Computed values

a (0001)-oriented diantimony trisulfide surface (R-3m) was studied in r2SCAN+rVV10, where its ionization energy equals 5.86 eV.
Within r²SCAN, Ir7Ba3O18 (R-3m) is found to have a formation energy of -1.35 eV per atom.
Within DD-r2SCANH with spin-orbit coupling, hexagonal Ga2S3 (P61) is found to have a calculated band gap of 3.48 eV. As measured, Ga2S3 (Cc) has a band gap of 3.4 eV.
Within r2SCAN+rVV10, CdHg2S3 (Cmc21) is found to have a magnetic moment of 0.00 μB per atom.
Within r2SCAN+rVV10, In10CdGeTe12Se6 (P1) is found to have a magnetic moment of 0.00 μB per atom.
Al3ScO6 (R-3) was studied in r²SCAN, where its volume equals 9.3 Å³ per atom.
Within r²SCAN, orthorhombic bismuth metasilicate (Cmc21) is found to have a density of 7.82 g/cm³, an energy above competing phases of 11 meV/atom and a cohesive energy of 4.89 eV/atom.
a (110)-oriented Al3FeSi2 surface (Pbcn) was studied in r²SCAN (remark: on the first side of (110), N next to Al, H to Si), where its barrier to splitting adsorbed NH3 in r2SCAN equals 0.58 eV, its transition-state energy for splitting NH3 in r2SCAN equals -0.53 eV and its energy of NH3's fragments side by side in r2SCAN equals -1.16 eV.
a (10-14)-oriented Zn3CuBa4Si19 surface (R3c) was studied in r²SCAN, where its surface energy equals 0.91 J/m².
Within r2SCAN+rVV10, HfErHoB6 (P6mm) is found to have a volume of 11.0 Å³ per atom.
a (001)-oriented Pt3RhSb4 surface (P2/m) was studied in r²SCAN, where its surface energy equals 0.67 J/m².
AuY3O6 (P-1) was studied in r²SCAN, where its magnetic moment equals 0.00 μB per atom.